Compound, Symmetry, System, Method, Strain-induced change in total energy [meV per atom], Mean in-plane stress σ_∥ (positive = tensile) [GPa]
Mg₂O₆SiSn, No. 146, "+2.25% equibiaxial strain in (101̄0), other strain components zero", DFT-PBE, 10.40, 7.159